Computed values

formula & system & theory & d_Cl-Ti (new bond, product) [angstrom] \\
\hline
fluorinated anatase TiO₂(101) at an F density of 10.3 per nm² & ligand transfer F* + TiCl4 → Cl* + TiFCl3, which hands Cl to a top Ti atom (originally bonded to 4 O and 2 F), cell area 1.16 nm² & r2SCAN+rVV10 & 2.19 \\